Calculated properties

PET-OMat-S (machine-learned potential) predicts that BiPb$_{2}$Sr (P4/mmm, tetragonal) (+1.6% (110) biaxial strain, out-of-plane dimension fixed) has an elastic strain energy of 3.975 meV/atom and an average in-plane stress (σ$_{xx}$ + σ$_{yy}$)/2 (tensile > 0) of 1.156 GPa.
EAM (force field) predicts that Ni7Al (I4/mmm) (-0.75% biaxial strain in the (100) plane) has an elastic strain energy of 0.661 meV/atom and an average in-plane stress (σ$_{xx}$ + σ$_{yy}$)/2 (tensile > 0) of -1.295 GPa.
rev-vdW-DF2 gives ordered InSe$_{0.5}$S$_{0.5}$ (Cm, monoclinic) (uniaxial [010] strain of +2%) an elastic strain energy of 1.601 meV/atom and a σ (uniaxial, tension positive) of 1.012 GPa.
rVV10 gives ZrHf$_{2}$S$_{2}$Se$_{4}$ (C2/m, monoclinic) ((001)-plane biaxial strain: -2%) an elastic strain energy of 4.941 meV/atom and an average in-plane stress (σ$_{xx}$ + σ$_{yy}$)/2 (tensile > 0) of -1.667 GPa.
LDA gives Ge$_{2}$Si (P3m1, trigonal) ((0001)-plane biaxial strain: -0.75%) an elastic strain energy of 1.536 meV/atom and an average in-plane stress (σ$_{xx}$ + σ$_{yy}$)/2 (tensile > 0) of -1.507 GPa.
PBEsol predicts that akimotoite (MgSiO3) (R-3) (+2.25% shear strain between [11-20] and [0001]) has an elastic strain energy of 1.415 meV/atom and a shear stress of 2.283 GPa.
MACE-MPA-0 (machine-learned potential) predicts that β-tellurium trioxide (ε = +3% along [0001], all other strain components zero) has an elastic strain energy of 7.927 meV/atom and a σ (uniaxial, tension positive) of 6.817 GPa.
r²SCAN predicts that Zn$_{3}$S$_{2}$Te (P3m1, trigonal) ((0001)-plane biaxial strain: -1%) has an elastic strain energy of 2.059 meV/atom and an average in-plane stress (σ$_{xx}$ + σ$_{yy}$)/2 (tensile > 0) of -1.410 GPa.